Simulation summary

According to r²SCAN+rVV10, cubic SiGe (110) with a hexagonal WS2 (0001) overlayer has a W_sep of 0.28 J/m2, a closest atomic contact across the interface of 3.29 Å and an interfacial dipole shift of -0.01 eV. At the r²SCAN+rVV10 level, TiN (001) bonded to AlF3 (10−10) (rhombohedral trifluoride type) shows an interlayer distance at the interface of 1.83 Å. According to r²SCAN+rVV10 with HSE06 band edges, orthorhombic NdGaO3 (100) on a perovskite GdScO3 (100) substrate (remark: 4f levels left out) has a valence band offset E_v(NdGaO3) − E_v(GdScO3) of -0.15 eV and a conduction band offset E_c(NdGaO3) − E_c(GdScO3) of -0.76 eV. According to r²SCAN, the Li/Ga2AsP (110) metal-semiconductor junction has an interface energy per unit area of -2.47 J/m2. At the r²SCAN+rVV10 with HSE06 band edges level, P-4m2 InGaP2(100) [zincblende (110)] on R3m BaTiO3(11-20) shows a valence band offset E_v(InGaP2) − E_v(BaTiO3) of 3.28 eV and a conduction band offset E_c(InGaP2) − E_c(BaTiO3) of 1.39 eV. At the r²SCAN with HSE06 band edges level, the PdCoO2/Ge (111) metal-semiconductor junction (remark: this method failed its lab check) shows a Φ_Bn of 0.65 eV and a Φ_Bp of 0.00 eV. At the r²SCAN with HSE06 band edges level, the InBi/Ge (111) metal-semiconductor junction (remark: this method failed its lab check) shows a Φ_Bn of 0.65 eV and a Φ_Bp of 0.01 eV. At the r²SCAN with HSE06 band edges level, the ZrIr2/In2AsP (001) metal-semiconductor junction (remark: this method failed its lab check) shows a Φ_Bn of -0.05 eV and a Φ_Bp of 0.80 eV. At the r²SCAN+rVV10 level, Pt(001) on Li-ended LiAlO2(101) (γ-LiAlO2 structure) shows an interlayer distance at the interface of 1.83 Å. At the r²SCAN+rVV10 with HSE06 band edges level, cubic CdS (110) on a tetragonal CuGaS2 (110) substrate shows a valence band offset E_v(CdS) − E_v(CuGaS2) of -0.88 eV and a conduction band offset E_c(CdS) − E_c(CuGaS2) of -0.96 eV. At the r²SCAN+rVV10 level, the TiN (110)–arsenene monolayer interface (remark: the sheet didn't stay whole) shows a work of adhesion W_adh for rigid separation of 1.915 J/m2, an equilibrium interlayer distance d_eq of 2.416 Å, a WF of the contact of 3.090 eV and a vacuum level shift on adding the 2D layer of 1.176 eV. According to r²SCAN with HSE06 band edges, Ni2Ga3 on β-Ga2O3(001) (remark: this method failed its lab check) has a Φ_Bn of 0.75 eV and a Φ_Bp of 3.44 eV.